LDA run on tetragonal hafnium niobium oxide Hf3Nb2O10 in I4/mmm, tetragonal (remark: doubtful: it includes the strain energy of another functional's geometry) finished: E_f = -3.42 eV/atom